DFT results

Q: What does HSE12s give for the (100) surface of palladium zinc silicide (Pd5Zn2Si) (#55) (13.4 Å thick film)?
A: The vacuum work function is 4.48 eV.

Q: What does HISS give for the (10-10) surface of lanthanum gallium antimonide (La6GaSb2) (#189) (22.1 Å thick film)?
A: The vacuum work function is 2.91 eV.

Q: What does HSE12s give for the (010) surface of Nb3WMo6 (P21/m) (4.5 Å film)?
A: The vacuum work function is 4.42 eV.

Task: estimate the r2SCAN+D3(BJ) result for a two-dimensional structure of indium bismuth selenide (InBi2Se4) (#166) (layer count 2).
Answer: vacuum work function 4.86 eV

Task: estimate the PBEsol result for the (110) surface of AgCuAl3 (I4mm) (11.9 Å film).
Answer: vacuum work function 4.52 eV

Q: What does HSE06 give for the (100) surface of Sc5CN4 (#87) (10.7 Å thick film)?
A: The vacuum work function is 3.96 eV.

Task: estimate the r2SCAN result for the (100) surface of Hf-Rh-Pd compound Hf4RhPd (#65) (6.9 Å thick film).
Answer: vacuum work function 3.93 eV

Q: What does PBEsol give for the (110) surface of Ni2AgAl3 (P4/mmm) (6.1 Å film)?
A: The vacuum work function is 4.69 eV.

Q: What does HSE06 give for the (10-10) surface of scandium palladium aluminum silicide (Sc3Pd2Al3Si) (#189) (18.4 Å thick film)?
A: The vacuum work function is 3.50 eV.

Task: estimate the PBEsol result for the (001) surface of Hf-Ta-Ru compound Hf5TaRu6 (#71) (20.3 Å thick film).
Answer: vacuum work function 4.32 eV

Q: What does r2SCAN give for the (110) surface of Ti-Rh compound Ti2Rh (#139) (10.7 Å thick film)?
A: The vacuum work function is 4.18 eV.

Q: What does r2SCAN+SOC give for the (110) surface of V-Rh-Pt compound V2RhPt3 (#25) (8.7 Å thick film)?
A: The vacuum work function is 5.07 eV.